Calculated properties

Within r2SCAN meta-GGA, RuTa (Cmmm, no. 65) is found to have an absorption of a small sphere in water (400 to 700 nm) of 8.7 μm²/μm³ and an absorption of a small sphere in water (700 to 1350 nm) of 4.4 μm²/μm³. Within r2SCAN meta-GGA, GaCu3Sr2Ge4 (P-4m2, no. 115) is found to have an absorption of a small sphere in water (400 to 700 nm) of 16 μm²/μm³ and an absorption of a small sphere in water (700 to 1350 nm) of 8.0 μm²/μm³. Within r2SCAN meta-GGA, Zn4AgPd (C2/m, no. 12) is found to have an absorption of a small sphere in water (400 to 700 nm) of 22 μm²/μm³ and an absorption of a small sphere in water (700 to 1350 nm) of 2.4 μm²/μm³. SnNb3S6 (P63/mcm) was studied in r2SCAN meta-GGA, where its absorption of a small sphere in water (400 to 700 nm) equals 8.0 μm²/μm³ and its absorption of a small sphere in water (700 to 1350 nm) equals 1.3 μm²/μm³. Pt12NbSc3 (P4/mmm, no. 123) was studied in r2SCAN meta-GGA, where its absorption of a small sphere in water (400 to 700 nm) equals 7.3 μm²/μm³ and its absorption of a small sphere in water (700 to 1350 nm) equals 2.9 μm²/μm³. Within r²SCAN+rVV10, Ba3SiO (Pm-3m) is found to have an absorption of a small sphere in water (400 to 700 nm) of 18 μm²/μm³ and an absorption of a small sphere in water (700 to 1350 nm) of 5.6 μm²/μm³. Zn5Pt3La2 (Ibam, no. 72) was studied in r2SCAN meta-GGA, where its absorption of a small sphere in water (400 to 700 nm) equals 22 μm²/μm³ and its absorption of a small sphere in water (700 to 1350 nm) equals 4.8 μm²/μm³. Sc4PS3 (Cmmm, no. 65) was studied in r2SCAN meta-GGA, where its absorption of a small sphere in water (400 to 700 nm) equals 29 μm²/μm³ and its absorption of a small sphere in water (700 to 1350 nm) equals 14 μm²/μm³. Mn3Ir (Pmmn) was studied in r2SCAN meta-GGA, where its absorption of a small sphere in water (400 to 700 nm) equals 12 μm²/μm³ and its absorption of a small sphere in water (700 to 1350 nm) equals 4.6 μm²/μm³. CaPd2 (P63/mmc) was studied in r2SCAN meta-GGA, where its absorption of a small sphere in water (400 to 700 nm) equals 18 μm²/μm³ and its absorption of a small sphere in water (700 to 1350 nm) equals 5.1 μm²/μm³. Zr2CrB6 (P6/mmm) was studied in r2SCAN meta-GGA, where its absorption of a small sphere in water (400 to 700 nm) equals 13 μm²/μm³ and its absorption of a small sphere in water (700 to 1350 nm) equals 6.1 μm²/μm³. GaPtNb2 (Pmmm, no. 47) was studied in r2SCAN meta-GGA, where its absorption of a small sphere in water (400 to 700 nm) equals 11 μm²/μm³ and its absorption of a small sphere in water (700 to 1350 nm) equals 5.2 μm²/μm³. Within r2SCAN meta-GGA, InNi6Cr (P4/mmm, no. 123) is found to have an absorption of a small sphere in water (400 to 700 nm) of 14 μm²/μm³ and an absorption of a small sphere in water (700 to 1350 nm) of 2.9 μm²/μm³. YPd2Zn4 (P42/mnm) was studied in r2SCAN meta-GGA, where its absorption of a small sphere in water (400 to 700 nm) equals 20 μm²/μm³ and its absorption of a small sphere in water (700 to 1350 nm) equals 4.7 μm²/μm³. MoP (Pnma, no. 62) was studied in r2SCAN meta-GGA, where its absorption of a small sphere in water (400 to 700 nm) equals 12 μm²/μm³ and its absorption of a small sphere in water (700 to 1350 nm) equals 3.8 μm²/μm³. Ru5Ta2MgB2 (P4/mbm, no. 127) was studied in r2SCAN meta-GGA, where its absorption of a small sphere in water (400 to 700 nm) equals 8.1 μm²/μm³ and its absorption of a small sphere in water (700 to 1350 nm) equals 4.4 μm²/μm³.